1. second transition state of Al-O bond rupture in the wet etching of Al2O3 by aqueous HF2⁻ (cluster model AlF2(H2O)-OAl(OH)2(H2O)), 3 further explicit waters, etchant at 1 mol/L, a path on which the metal first binds the new group; at this point: Al-F forms and H transfer: ωB97M-V/SMD//B3LYP-D4 Al-O Wiberg bond order (bond to the leaving group) 0.37, intrinsic atomic orbital charge on the central Al 1.56 e, intrinsic atomic orbital charge on the leaving O -0.89 e, Al-F Wiberg bond order (forming bond) 0.09
2. Σ59 (553)[1-10] symmetric tilt grain boundary in diamond-cubic Ge: r²SCAN (remark: may depend on the cell's size) shortest Ge-Ge distance 2.37 Å
3. beta-Si3N4 (P63/m), Be migration by the interstitial mechanism, path: the lowest for long-range travel along one line, charge +2: r²SCAN (remark: not checked against measurements) migration barrier 0.32 eV
4. gaseous [In(NEtMe)3]2: PBE0-D3(BJ) shortest In-N distance (centre to ligand) 2.038 Å, longest In-N distance (centre to ligand) 2.252 Å, intrinsic atomic orbital charge on the central In 0.97 e, Bader charge on the central In 1.64 e, distance between the two central atoms 3.236 Å
5. Si(100) (2×1) dimer surface, one NH2 and one H per dimer, NH2 on the same-side atom of successive dimers, reaction N-H* + SiMe3(NMe2) → N-SiMe3* + HNMe2 (first ligand exchange), slab model with a 1.18 nm² lateral cell: ωB97M-V//r²SCAN+rVV10 with a CCSD(T) cluster correction (remark: not checked against measurements) adsorption energy before reaction (negative if bound) -0.54 eV, reaction energy (from the separated reactants to the separated products) -0.40 eV, reaction energy (from the separated reactants to the adsorbed products, before desorption) -0.84 eV, desorption energy of the gaseous product 0.44 eV
6. rutile TiO2 codoped with 1 In_Ti and 1 Cl_O per 8 f.u., most stable of the configurations tested, unstressed, monoclinic Cm, axes as in ideal rutile with a ≤ b: r²SCAN+rVV10 (remark: this method missed its lab check; the cell is polar, so this may be a frozen ferroelectric's response; undoped rutile TiO2 comes out much too soft) soft-mode frequency along a 21 cm-1, soft-mode frequency along b 21 cm-1, soft-mode frequency along c 142 cm-1, soft-mode share of the ionic permittivity along a 0.82, soft-mode share of the ionic permittivity along b 0.80, soft-mode share of the ionic permittivity along c 0.15
7. underdense amorphous InGaZnO4 of density 4.75 g/cm³, Ga atom (bonded to 4 O; 3.23 Å from the defect) at an O vacancy holding one H (charge +1; as H on metal; the missing O was bonded to 2 In and 1 Ga; nearest metals Ga at 1.9 Å, In at 2.1 Å, In at 2.5 Å, Ga at 3.3 Å and In at 3.7 Å): r²SCAN (remark: such values missed their lab check; a learned potential made the glass) quadrupole coupling C_Q of ⁷¹Ga -15.9 MHz, field-gradient asymmetry η 0.41
8. O-adsorbed W(110) (θ = 28.3 O/nm², initially adsorbate-free surface), reaction 1/2 O2(g) → O(surface), periodic surface cell, 0.85 nm² in area: r²SCAN+rVV10 (remark: this method missed its lab check; a rebuilt layer, which a real surface needn't reach) mean reaction energy (from zero up to this coverage) -3.51 eV, mean reaction energy (from 21.2 per nm² up to this coverage) -3.08 eV
9. HfSi2 (Cmcm), off-center Cl on Hf's site: r²SCAN relaxation volume (216-site supercell) 11.1 Å³, distance from the defect atom to the nearest Si atom 2.43 Å, displacement of the Cl defect atom from the center of its site 0.82 Å, Bader charge of the Cl defect atom -0.86 e
10. amorphous SiO2 with a surface concentration of 1.4 free –OH sites/nm², etch step (*O)3SiF + HF(g) + HF(g) → (*O)2SiF2 + *OH + HF(g) (HF breaking the Si-O back bond, with a second HF as the proton's relay), site: Si, initial bonds: F 1.58 Å, O 1.63 Å, O 1.63 Å, O 1.65 Å, bond broken: 1.65 Å, cell area: 1.45 nm²: rev-vdW-DF2//r²SCAN+rVV10 (remark: r2SCAN+rVV10 missed its lab check on barriers; a lower path may exist; one patch of a glass that a learned potential made; one site of one small amorphous model; other bonds change too; the surface is metastable, as it has a lower form) transition-state energy (relative to the separated reactants) 0.23 eV, reverse barrier (from the adsorbed products) 2.46 eV
11. gaseous (2,4-dimethylpentadienyl)(ethylcyclopentadienyl)ruthenium (Ru(EtCp)(dmpd)), C atom (bonded to 2 H and 2 C), isolated gas-phase molecule: r²SCAN on r²SCAN+rVV10 geometries Bader charge of C (ground state) 0.06 e, Bader charge of C (with the core hole, counting its charge) -1.10 e
12. Y2Si2O7 (amorphous), reaction Y-O + H2O → Y-OH + H-O of one molecule with one Y-O bond, one reaction site selected for a low transition state, bond length 2.32 Å, 8 O on the attacked Y, 1 Si and 2 Y on the leaving O, angles to that bond at O of 100° and 163°: r²SCAN on r²SCAN+rVV10 geometries (remark: not checked against measurements; a learned potential made the glass; other bonds change too; the search is unsure in glasses with a metal) energy of the molecule beside the bond before it reacts (relative to the free gas and the empty glass) -1.48 eV
13. reaction Ru(acac)* + H* → Ru* + Hacac* on Ru/Si-terminated CsCl-type RuSi(110), Hacac: acetylacetone (enol), acac: acetylacetonate: harmonic transition-state theory on RPBE//rev-vdW-DF2 (remark: only an estimate, as no saddle converged) log10 of the forward rate constant in s⁻¹ (200 °C, per site at unit coverages) -8.8, log10 of the forward rate constant in s⁻¹ (300 °C, per site at unit coverages) -5.1, log10 of the forward rate constant in s⁻¹ (400 °C, per site at unit coverages) -2.5, log10 of the backward rate constant in s⁻¹ (300 °C, per site at unit coverages) 11.2
14. parallel-aligned InSe homobilayer with AbbA-BccB stacking order, out-of-plane pressure of 0.5 GPa, stacking labeled bottom to top, anions in uppercase: HSE06 on r²SCAN+rVV10 geometries (remark: not checked against measurements) computed band gap 1.8 eV
15. interstitial H near the Si(110)/SiO2 interface, 3.4 Å into the Si from interface 2, bonded to 2 Si at charge +1, bonded to 1 Si at charge -1, Fermi level at the VBM of Si, against H2 molecules: HSE (remark: one site in one model; its depth differs with its charge; not checked against measurements) formation energy (charge +1) 0.65 eV, formation energy (charge -1) 2.44 eV
16. bare TiSi2 (001) substrate (C54 phase), surface Si atom (bonded to 4 Ti and Si, and to Al of the adsorbate; level with the adsorbate-free surface's top heavy atom) beside intact adsorbed AlEt3, adsorption density 0.64 nm⁻²: RPBE ΔSCF on r²SCAN+rVV10 geometries (remark: its lab check passed, but had no case like this; the thin slab distorts; the surface is metastable, as it has a lower form) core-level Si 2p3/2 binding energy (from the Fermi level, calibrated to one measured line) 99.08 eV, core-level Si 2p3/2 binding-energy shift (relative to the substrate's own line) 0.00 eV
17. Ag (Fm-3m), substitutional Ar: r²SCAN relaxation volume (216-site supercell) 14.0 Å³, distance from the defect atom to the nearest Ag atom 3.01 Å, Bader charge of the Ar defect atom -0.09 e
18. B3-type Al0.83Sc0.17N with Ga at 50% cation-site occupancy, zero stress, one Ga24Al16Sc8N48 special quasirandom structure (SQS): LDA (remark: not checked against measurements) energy relative to the wurtzite phase 42.7 meV per formula unit
19. [Sn(C2H3N3)(H2O)3]²⁺(aq) ⇌ [Sn(C2H3N3)(OH)(H2O)2]⁺(aq) + H⁺(aq), ligand, in any protonation state: 1,2,4-triazole: LC-ωPBE-D3(BJ)/SMD//B3LYP-D4 with no outer waters and a literature proton hydration energy (remark: the same calculation in ωB97M-V/SMD missed its lab check; the method's mean absolute error on like measurements is 4.1 log units) pKa at 25 °C 1.8
20. the gas-phase dissociative electron attachment e⁻ + MoClBr → MoCl⁻ + Br: r²SCAN-D4//ωB97X-D3(BJ) (remark: not checked against measurements; a ground state's spin is unsure) thermochemical threshold energy at 0 K 2.21 eV
21. Nb5Cu4Si4 (I4/m), at the r2SCAN equilibrium geometry: r²SCAN + SOC + Boltzmann transport with a constant mean free path (remark: not checked against measurements) transverse orbital magnetoresistance Δρ/ρ (averaged over three axes, with field times mean free path at 100 T nm) 2.4 %, transverse orbital magnetoresistance Δρ/ρ (averaged over three axes, with field times mean free path at 1000 T nm) 58 %, longitudinal orbital magnetoresistance Δρ/ρ (averaged over three axes, with field times mean free path at 100 T nm) 1.2 %, longitudinal orbital magnetoresistance Δρ/ρ (averaged over three axes, with field times mean free path at 1000 T nm) 27 %
22. reaction Rh(acac)3(g) + 9 H2O(g) → Rh(s) + 15 CO(g) + 39/2 H2(g), acac: acetylacetonate: ωB97M(2) with measured sublimation enthalpies (remark: the same calculation in ωB97M-V missed its lab check) reaction enthalpy at 298 K 16.92 eV
23. gas-phase reaction TaCl(NH2)4 → TaCl(NH2)3 + NH2: a collision-limit estimate on ωB97M(2)//PBE0-D3(BJ) (remark: not checked against measurements) log10 of an upper bound on the high-pressure rate constant in s⁻¹ (200 °C) -21.6, log10 of an upper bound on the high-pressure rate constant in s⁻¹ (300 °C) -14.5, log10 of an upper bound on the high-pressure rate constant in s⁻¹ (400 °C) -9.5
24. gas-phase dissociative ionization e⁻ + AlMe(OH2) → AlMe⁺ + H2O + 2 e⁻: r²SCAN-D4//ωB97X-D3(BJ) (remark: not checked against measurements) thermochemical threshold energy at 0 K 7.90 eV